DFT results

* TaNb3Ge2Se2 in C2: WC enthalpy of mixing ΔH_mix from the Imm2 end members Nb2GeSe and Ta2GeSe 4.582 meV per atom